Simulation summary

compound  space group  case  method  remark  result  experiment
WRhCu4  F-43m  -  HSE  -  electronic density of states near the Fermi level (within about 0.2 eV) 0.418 states/eV per atom  -
GaIn4P2As3  I-4m2  -  r²SCAN  -  mass density 5.179 g cm⁻³; average distance from each atom to its closest neighbor 2.555 Å; unit cell dimension a 4.189 Å; lattice constant c 29.82 Å; average distance from the In site to its 4 nearest neighbors 2.606 Å  -
BaPdSn3  Fmm2  -  rev-vdW-DF2  -  electronic density of states near the Fermi level (within about 0.4 eV) 0.411 states/eV per atom  -
wurtzite BP  P63mc  +0.75% biaxial strain in the (11-20) plane  DD-r2SCANH  -  calculated bandgap energy 1.74 eV  unstrained BP (zinc blende, F-43m): band gap 2.0 eV
LuIrSi3  I4mm  -  HSE  -  bulk modulus 147 GPa  -
BeHg2ZnTe4  R3m  biaxial ε∥ = +1.2%, (10-10) plane  GGA-PBEsol  -  min. optical phonon freq. at Γ (imag. as negative) 19.27 cm-1  -
MgLa2GeO6  R-3  -  GGA-PBEsol  doubtful: two programs disagree under PBEsol  birefringence (ne − no) -0.046  -
LiScIrSb  F-43m  -  WC  -  CBM effective mass 0.71 m0  -
wurtzite magnesium selenide  -  -  GGA-PBEsol  -  min. optical phonon freq. at Γ (imag. as negative) 53.86 cm-1; directionally averaged lattice thermal conductivity κL at 300 K 16.05 W/m-K; phonon thermal conductivity perpendicular to the c-axis at 300 K 15.10 W/m-K; κL along the c axis at 300 K 17.94 W/m-K; mean phonon thermal conductivity κph at 300 K, excluding phonon-isotope scattering 17.10 W/m-K  -
Mg3Co2Ga  P4/mmm  -  SevenNet-l3i5 (machine-learned potential)  -  ΔHf 0.06 eV/atom  -
B2 LuHg  -  -  PET-OMAD-S (machine-learned potential)  -  longitudinal acoustic velocity (polycrystalline average) 2.901 km s⁻¹; polycrystalline transverse sound velocity 1.454 km s⁻¹; elastic-constant Debye temperature TD 170.4 K  -
Cs4ZnP2  R-3m  biaxial ε∥ = +0.8%, (0001) plane  r²SCAN  without LO-TO splitting  maximum zone-center phonon frequency (no LO-TO splitting) 413 cm-1  -